Computed values

[PET-MAD-S 1.6+D3(BJ) (machine-learned potential)] TaSbO5 [Pm, No. 6]: bulk modulus B_0 = 196 GPa